cleavage of SiH₂I₂* into SiHI₂* and H* on CsCl-structured RuSi(110) with Ru/Si termination and 7.2 preadsorbed Cl per nm² (periodic surface cell of 0.97 square nanometres) was studied in harmonic transition-state theory on r2SCAN+rVV10//rev-vdW-DF2 (remark: the same calculation in rev-vdW-DF2 missed its lab check on clean surfaces' barriers; the layer rearranges into a higher form than its reference, and a lower one may exist; the surface itself rearranges), where its log10(k_rev/s⁻¹) at 300 °C, per site at unit coverages equals 4.8. Within hybrid DFT (HSE06), a nearest-neighbor Al(Hf)–Sn(Hf) pair in monoclinic HfO₂ (P2₁/c) (charge 0, spin 1/2, about C1 symmetry, nucleus: Hf with 7 O at 2.03 to 2.28 Å, 2.28 Å from the atom with the most spin) (remark: a lower, rearranged state exists; the isotropic part lacks core polarization) is found to have a Hf-177 isotropic HFCC of -15.7 MHz and a ¹⁷⁷Hf anisotropic hyperfine parameter b (A∥ = a + 2b) of -0.81 MHz. Within LAK ΔSCF on r2SCAN geometries, an O atom (neighbours Ga at 1.84 Å (which has 4 O), Ga at 1.92 Å (3 O), In at 2.11 Å (5 O); 2.52 Å from the defect) at an O vacancy holding one H (charge -1; as H on metal; the missing O was bonded to 1 In and 2 Ga; nearest metals Ga at 1.8 Å, In at 2.1 Å, Ga at 2.4 Å, In at 3.0 Å and Ga at 3.6 Å) in non-crystalline In-Ga oxide of metal composition In:Ga = 1:2 (remark: not checked against measurements; a learned potential made the glass; it may ionize in a larger cell; metals trap two of the electrons, and in HSE06 such forms are almost never as stable as charge +1; without the cell's charged background, about 0.2 eV higher per unit of positive charge) is found to have a ΔBE(O 1s) relative to the O mean in the defect-free film of 0.57 eV. The band of the rock of CH2 bonded to C and N (mixed with the rock of CH3 bonded to C; one mode per cell) at the reacting site after the step (O)2Hf(NEtMe)2* + H2O → (O)2Hf(NEtMe)(OH)* + HNEtMe (earlier: Hf(NEtMe)4 binds at O-H and loses NEtMe as HNEtMe, then the grafted group loses NEtMe as HNEtMe to another O-H) on amorphous SiO2 with 4.1 OH per nm² (1.5 nm² cell) was studied in DFT (PBEsol) (remark: not checked against measurements; one small patch, and a learned potential made the glass; the product may have lower forms), where its infrared intensity per cell for polarization perpendicular to the surface equals 0.1 km/mol. the decomposition of Ta(CH₃)₃Cl₂* to Ta(CH₃)₃Cl* + Cl* over silicon-terminated TaSi₂(10-12) with preadsorbed iodine (6.5 atoms/nm²) (periodic surface cell of 1.53 square nanometres) was studied in r2SCAN+rVV10//rev-vdW-DF2 (remark: the same calculation in rev-vdW-DF2 missed its lab check on clean surfaces' barriers; the surface itself rearranges; an adsorbed state may be short-lived; the saddle has no imaginary mode on a rigid slab; the layer rearranges into a higher form than its reference, and a lower one may exist; the search may have missed a lower arrangement of the layer; the saddle is mainly another motion than the bond's breaking), where its reaction barrier measured from the adsorbed reactant equals 1.70 eV. Within rev-vdW-DF2, RuH2(PF3)4 adsorbed on Al/Ru-terminated RuAl(110) (remark: a pose with a barely broken bond is lower; some starts fell apart, so it may be short-lived) is found to have a ΔZPE_ads of -0.08 eV, a net Bader charge of the adsorbate of -0.46 e, a work function change upon adsorption at one adsorbate per 1.77 nm² of 0.07 eV and a wavenumber of the stiffest harmonic adsorbate mode of 1197 cm-1. Within r2SCAN with HSE06 band edges, Ir(Ga) in ordered Ga₀.₂₅Al₀.₇₅P (P-43m) (ordered alloy, chemical potentials referenced to the elemental phases) (remark: not checked against measurements) is found to have a defect formation energy at mid-gap of 2.38 eV and a favored charge state for the Fermi level at the gap center of 0.00 e. Within rev-vdW-DF2, SiH₃SiHSiH₃ on Si-terminated MnP-type RhSi(011) (cell axes b < a < c) pre-covered with 12.6 Si/nm² (periodic surface cell of 1.58 square nanometres) (remark: this method missed its lab check on clean surfaces; the search may have missed a lower arrangement of the layer) is found to have a formation energy (reference species: SiH₄(g), H₂(g)) of -0.90 eV. the reaction Ir(MeCp)(cod)* → Ir(cyclo[CCH2CH2CHCHCH2CH2CH])(MeCp)* + H* on Ir(211) precovered with 7.7 O per nm² (1.82 nm² cell, cod: 1,5-cyclooctadiene) was studied in rev-vdW-DF2 (remark: this method missed its lab check on clean surfaces' barriers; an adsorbed state may be short-lived), where its reaction barrier measured from the adsorbed reactant equals 1.95 eV. Within RPBE//r2SCAN+rVV10, the removal of one surface atom as Al(g) on N adsorbed on clean Al(100), coverage 9.4 nm⁻² (in-plane supercell area: 1.27 nm2) (remark: not checked against measurements; a rebuilt layer, which a real surface needn't reach; an upper bound) is found to have a lowest removal energy found among the sites, with any ligands supplied by the surface of 3.97 eV. Within hybrid DFT (HSE06), an As vacancy near the HfO₂/Ga-terminated GaAs(001) interface (d = 4.7 Å from interface 1 on the GaAs side, upper GaAs (001) face with cation termination contacting HfO₂, 4×Ga coordination) (remark: one site in one model; the defect moves or rebonds away from this site) is found to have a net spin magnetic moment in charge state -3 of 0.00 μ_B and a closest Ga–Ga distance across the vacancy at charge -3 of 2.41 angstrom. Within HSE06 on r2SCAN geometries, a Ga atom (bonded to 4 O; 3.31 Å from the defect) at interstitial H (charge -1; as H on metal; nearest metals Ga at 1.5 Å, Zn at 2.0 Å, Ga at 3.0 Å, Ga at 3.3 Å and Ga at 3.3 Å) in non-crystalline Ga-Zn oxide of metal composition Ga:Zn = 5:1 (remark: such values missed their lab check; a learned potential made the glass; usually not the lowest form at this charge; includes a lasting rearrangement of the glass) is found to have a ⁷¹Ga NMR quadrupolar coupling parameter C_Q of -17.5 MHz.